Computed values

When RbLi₂YCl₆ (space group R-3) (fixed RbLi₂BiCl₆ cell) is calculated with HSE06, the calculated band gap is 6.80 eV.